Simulation summary

r²SCAN run on La₂Rh₃IrSb₄ (P4̄m2) (remark: metallic, and in good metals electrons carry most of the heat) finished: ratio of bulk to shear moduli (K/G) = 3.28, vl = 4.27 km s⁻¹, transverse wave speed cT = 1.99 km s⁻¹, Debye-averaged speed of sound = 2.24 km s⁻¹, Debye temperature = 239 K, minimum lattice thermal conductivity κ_min = 0.59 W m-1 K-1